Calculated properties

formula	symmetry	system	theory	remark	result
H2O* ⟶ OH* + H* on a 15.3 nm⁻² Si-precovered, Si-terminated IrSi(011) surface (b < a < c)	-	1.57 nm² cell	optB88-vdW//rev-vdW-DF2	not checked against measurements; the surface itself rearranges; the layer is metastable	reaction energy with each species adsorbed separately -1.93 eV
amorphous gallium-zinc oxide (1:2 Ga:Zn)	-	Zn atom (bonded to 4 O; 3.97 Å from the defect) at an O vacancy with one H 3.9 Å away (charge -1; as H on metal; the missing O was bonded to 4 Zn; the metals nearest to the vacant site are Zn at 1.6 Å, Zn at 1.8 Å, Zn at 1.9 Å, Zn at 2.1 Å and Zn at 2.9 Å)	r²SCAN	such values missed their lab check; a learned potential made the glass; it may ionize in a larger cell; metals trap two of the electrons, and in HSE06 such forms are almost never as stable as charge +1	electric quadrupole interaction constant C_Q(⁶⁷Zn) 22.3 MHz; ηQ 0.32
h-boron nitride	-	silicon incorporated on the boron sublattice paired with beryllium incorporated on the boron sublattice (SiB–BeB), at the measured lattice, charge +1, spin 1/2, about C1 symmetry, nucleus: Si with 4 N at 1.63 to 1.99 Å, part of the defect, 4.06 Å from the atom with the most spin	r2SCAN on HSE06 geometries	the isotropic part lacks core polarization	isotropic HFCC of ²⁹Si 2.71 MHz; b(²⁹Si) (A∥ = a + 2b) -0.17 MHz
monoclinic zirconia	-	platinum incorporated on the zirconium sublattice (PtZr), net spin 1 μB at charge -3 and 0 μB at charge -4, in a metastable form at charge -4	HISS	one charge is never the lowest (negative U); it has rearranged away from the named sites; a lower electronic state was found; such values missed their lab check	Franck-Condon photoionization energy for electron release from charge -4 2.32 eV
4H-silicon carbide	P6_3mc	chlorine incorporated on the carbon sublattice paired with boron incorporated on the carbon sublattice (ClC–BC), 4H polytype, charge +2, on the C site with 4 Si at 1.88 to 1.90 Å and the C site with 4 Si at 1.89 Å, atom: B with 4 Si at 1.85 to 1.94 Å, part of the defect	PBEsol ΔSCF on r2SCAN geometries	such values missed their lab check, which had only other elements	B 1s binding energy minus that of boron substituting for silicon in charge state -1 -2.24 eV
hydroxylated α-Al2O3(0001), with 5.1 terminal OH and 5.1 bridging OH per nm²	-	reaction O-H* + ZrCl4 → O-ZrCl3* + HCl (first ligand exchange), 1.37 nm² cell	transition-state theory on rev-vdW-DF2//r2SCAN+rVV10	r2SCAN+rVV10 missed its lab check on barriers; the products lie above the transition state	log10 reaction rate (s⁻¹ per free site, from the gas, 1 Torr, 400 °C) 3.0
intermediate complex in the gas-phase oxidative addition reaction of W(CO)5 with PH3 yielding WH(PH2)(CO)5	-	singlet, with both the old and the new bonds	PW6B95-D3(BJ)//ωB97X-D3(BJ)	not checked against measurements	enthalpy minus the summed enthalpies of the isolated reactants, all at 298 K -72.9 kJ mol⁻¹
monolayer of MoS2, then modified (S replaced by 2 O: 11.5 per nm²)	-	recoil ejection of MoO4 from the surface, kick along the outward normal to the group MoO4 as a whole with ligands that it shared with its neighbours, which has 2 Mo-O and 3 O-Mo bonds to the surface and whose Mo lies 1.85 Å below the highest atom, 1.40 nm² cell at 0 K, one trajectory after a recoil of 24.06 eV, the departing fragment being the kicked atoms with any ligands that hung on them, less any that have broken away	r2SCAN molecular dynamics	-	perpendicular kinetic energy of the ejecting fragment, t = 190.41 fs 3.32 eV; perpendicular kinetic energy of the ejecting fragment, t = 215.84 fs 2.68 eV
CoReB	Pnma	-	LAK	not checked against measurements; the lattice has imaginary phonons at 295 K in one or more functionals	ρλ along the a axis at constant λ 25.5 ×10⁻¹⁶ Ω m²; ρ₀λ product along b (constant mean free path approximation) 8.58 ×10⁻¹⁶ Ω m²; c-axis ρ₀λ figure of merit in the constant-mean-free-path approximation 16.2 ×10⁻¹⁶ Ω m²; ρλ averaged over directions at constant λ 13.8 ×10⁻¹⁶ Ω m²
bare W(110)	-	surface W atom (bonded to 10 W, and to Cl of the adsorbate; level with the adsorbate-free surface's top heavy atom; one of 4 alike) beside the adsorbed product of the step WCl4* → WCl3* + Cl* (earlier: WCl5 dissociates at its bond to Cl), coverage 0.88 per nm²	PBEsol ΔSCF on r2SCAN+rVV10 geometries	its lab check passed, but had no case like this; the product may have lower forms	EB(W 4f7/2) (EF = 0, calibrated to one experimental line) 31.23 eV; binding energy offset of the tungsten 4f7/2 photoemission peak from the substrate's own peak -0.16 eV
the reactant complex of the gas-phase protolysis W(OH)2F4 + H2O → W(OH)3F3 + HF	-	singlet	PBE0-D3(BJ)//ωB97X-D3(BJ)	not checked against measurements	enthalpy minus the summed enthalpies of the isolated reactants, all at 298 K -46.8 kJ mol⁻¹
the reaction 2 Co(acac)3(g) + 11 Si2Cl6(g) → Co2Si(s) + 21 SiCl2(g) + 9 C2H2(g) + 12 CO(g) + 24 HCl(g)	-	acac: acetylacetonate	ωB97M(2) with measured sublimation enthalpies and rev-vdW-DF2's formation energy of the solid	the same calculation in ωB97M-V missed its lab check	reaction enthalpy at 298 K 81.81 eV
beta-silicon nitride	-	germanium incorporated on the silicon sublattice paired with germanium incorporated on the silicon sublattice (GeSi–GeSi), net spin 1 μB at charge -1 and 0 μB at charge -2, in a metastable form at charge -2	r²SCAN	one charge is never the lowest (negative U); such energies were too low in their lab check	Franck-Condon photoionization energy for electron release from charge -2 2.08 eV; vertical PL energy, valence band hole captured by the defect at q = -2 2.90 eV
Nb4N3	I4/mmm	titanium diffusion via vacancies, on Nb's site, paired with a vacancy of Nb	r²SCAN	not checked against measurements	solute–vacancy binding energy (positive = attractive) 0.01 eV
niobium trialuminide	I4/mmm	niobium monovacancy paired with interstitial hydrogen (V_Nb–H_i), D022 structure	r²SCAN	not checked against measurements	formation energy above that of the most favorable H site, at the Al-rich extreme where the formation energy of a native defect falls to zero 0.00 eV; formation energy above that of the most favorable H site, at the Nb-rich extreme where the formation energy of a native defect falls to zero 2.98 eV; defect formation energy relative to the lowest-energy H site, with chemical potentials halfway between their extremes 1.34 eV
antipolar orthorhombic (Pbca) HfO2 doped with 6.25 cat.% Ce	-	clamped to the polar phase's (001) plane at +1% biaxial strain, in its own lowest orientation, one quasi-random Hf30Ce2O64 cell	GGA-PBEsol	not checked against measurements	pseudocubic lattice parameter, shortest axis 4.985 Å; pseudocubic lattice parameter bpc, with apc ≤ bpc ≤ cpc 5.096 Å; longest pseudocubic lattice parameter 5.300 Å
HfB2	P6/mmm	interstitial H, most stable site, H next to 1 B, H taken from H2 gas	PBEsol on rescaled r2SCAN geometries	not checked against measurements	energy of solution ΔE_sol (ZPE not included) 1.48 eV; impurity solution energy after r2SCAN zero-point correction 1.62 eV
tungsten disulfide	-	S recoil, 2H polytype, bonded to 3 W, 150-atom cell at 0 K, at r2SCAN+rVV10's lattice, kicked along [0.7 0.3 -1 0.48], 31° from pointing at a bonded neighbour, on a line that passes 0.8 Å from the S atom 4.4 Å ahead, one trajectory after a recoil of 56.3 eV	r2SCAN molecular dynamics	-	time at which the potential energy reaches its maximum 83.1 fs; distance of the primary knock-on atom (PKA) from its initial position when the potential energy is highest 6.47 Å; d_min(S–S) reached in the cell 1.60 Å; d_min(S–W) reached in the cell 1.50 Å; d_min(W–W) reached in the cell 2.24 Å
anatase TiO2 (I41/amd) with Cl on 0.781% of the O sites (4.6×10²⁰ cm⁻³)	-	periodic array of neutral dopants, at the undoped r2SCAN lattice, site symmetry m, no spin-orbit coupling	LAK on r2SCAN geometries	not checked against measurements; another form is close in energy, and other methods may prefer it	penetration of the Fermi level into the conduction band 0.197 eV
ZB gallium arsenide	-	interstitial hydrogen paired with boron incorporated on the gallium sublattice (H_i–B_Ga), charge -1, C3v symmetry, local vibrational mode: the highest of 4, mainly a stretch of B-H	HSE06 at r2SCAN's lattice	-	harmonic wavenumber for a supercell of 64 lattice sites with single-k-point sampling 2444 cm-1
copper dialuminide	I4/mcm	suspended (100)-oriented film, 0.8 nm in thickness,, 8 atomic layers, both faces Al-terminated and cut 1.09 Å above the next Al layer, with 3.5 Cl atoms/nm² adsorbed in an ordered layer on the top face	r²SCAN	not checked against measurements	[E(slab + n Cl) − E(slab) − (n/2) E(Cl2)]/n without ZPE -2.52 eV
S substituting for Co at the coincidence interface of Si-terminated CoSi2(111) with bcc Ta(110)	-	substituting on the most open Co site, one solute atom per 1.22 nm², matched at 5:8 surface cells, rotated by 24.7°, Ta strained by 0.5% and -1.5%	r²SCAN	not checked against measurements; an idealized interface, with no sites tried inside the Ta; the solute relaxes over 1 Å off that site	energy of the segregated solute minus that of the solute on a substitutional site in bulk CoSi2 -0.19 eV
amorphous gallium-zinc oxide (1:1 Ga:Zn)	-	O atom (neighbours Ga at 1.86 Å (which has 4 O), Ga at 1.98 Å (5 O), Zn at 2.01 Å (4 O), Zn at 2.18 Å (5 O); 3.94 Å from the defect) at interstitial H (charge -1; as H on metal; nearest metals Zn at 1.6 Å, Zn at 1.7 Å, Ga at 3.2 Å, Ga at 3.2 Å and Ga at 3.5 Å)	HSE06 ΔSCF on r2SCAN geometries	not checked against measurements; a learned potential made the glass; usually not the lowest form at this charge; includes a lasting rearrangement of the glass; without the cell's charged background, about 0.2 eV higher per unit of positive charge	O 1s XPS binding energy shift vs. the mean over O atoms in the defect-free film -0.05 eV
amorphous In-Ga-Zn-O (In:Ga:Zn = 5:1:3)	-	O atom (neighbours Zn at 2.02 Å (which has 5 O), In at 2.03 Å (5 O), In at 2.05 Å (6 O)), defect-free, quenched sample 5, 1 eV broadening, energy scale calibrated to ZnO's measured peak	r2SCAN with a full core hole	not checked against measurements; a learned potential made the glass	oxygen K-edge photoabsorption cross section at peak 1 of 3 0.98 Mb; O K-edge XANES peak height (absolute cross section, 2nd of 3 peaks) 0.81 Mb; absolute height of the 3rd of 3 oxygen K-edge absorption peaks 0.57 Mb
Si at the Σ5 (001) twist grain boundary in fcc Ir	-	substituting for Ir, 2.71 solute atoms per nm²	LAK + Landauer transport	the same calculation in r2SCAN missed its lab check on pure metals' clean boundaries; may not be converged	change in specific resistance relative to the clean grain boundary 0.087 fΩ m²; RA 0.711 fΩ m²; average reflection probability R 58.6 %; areal Landauer conductance 0.8246 ×10¹⁵ S/m²
diamond cubic silicon	Fd-3m	interstitial carbon paired with a substitutional bismuth impurity (C_i–Bi_Si), net spin 0 μB at charge +1 and 1 μB at charge 0, in a metastable form at charge 0	r²SCAN	this method missed its lab check	(0/1+) charge transition level above the VBM 0.36 eV; (0/1+) charge transition level below the CBM 0.41 eV
carbon-doped polar orthorhombic HfO2 (space group Pca2_1), C on 1.56% of anion sites, compensating V_O on 1.56% of O sites	-	stress-free, Hf32CO62 cell, single domain, axis 1 the long one and 3 along the polarization as counted from fluorite	HSE06	not checked against measurements	piezoelectric tensor element e33 -1.00 C/m2; piezoelectric tensor element e31 -1.67 C/m2; piezoelectric tensor element e32 -1.18 C/m2; piezoelectric tensor element e15 -0.23 C/m2; piezoelectric tensor element e24 0.61 C/m2
bare rhodium (111) substrate	-	band of the umbrella of CH3 bonded to Al (one mode per cell) at the reacting site after the step AlMe3 → AlMe2* + Me*, 1.0 nm² cell	GGA-PBEsol	not checked against measurements; the product may have lower forms	out-of-plane IR intensity per cell 8.9 km/mol
HfO2 (orthorhombic, Pca21, polar) with 1.56% of the anions replaced by Se	-	stress-free, Hf32O63Se cell, single domain, axis 1 the long one and 3 along the polarization as counted from fluorite	LDA	not checked against measurements	stiffness matrix element C44 91 GPa; stiffness matrix element C55 99 GPa; stiffness matrix element C66 138 GPa
B3-type GaN with cation-site occupancies of 4.17% Li and 8.33% Hf	-	stress-free, one quasi-random Ga42Hf4Li2N48 cell	LDA	not checked against measurements	cell length a 4.496 Å
freestanding HfO2 membrane with (111) faces and 6 cation layers, derived from the monoclinic P21/c polymorph	-	bare, doped with 1 La for Hf and 1 interstitial H per 49 Å² cell, dopants in the outermost cation layer	r2SCAN+rVV10	not checked against measurements; the k-mesh can miss a band edge	ionisation potential of the dopant-side surface 6.19 eV; ionisation potential of the surface furthest from the dopants 7.18 eV; surface electron affinity on the side of the slab closer to the dopants 1.66 eV; electron affinity (EA) at the face farther from the dopants 2.65 eV; calculated band-gap energy (counting any surface states) 4.53 eV
reaction SiH3Cl* → SiH2Cl* + H* on Si-terminated MnP-type RhSi(011) (axes b < a < c) precovered with 4.4 CH2CHCH2 per nm²	-	1.58 nm² cell	rev-vdW-DF2	this method missed its lab check on clean surfaces' barriers; the layer rearranges into a higher form than its reference, and a lower one may exist; DFT didn't follow the whole path; it binds differently on the clean surface	coverage-induced shift of the transition-state energy from its clean-surface value, both relative to the gas phase 0.92 eV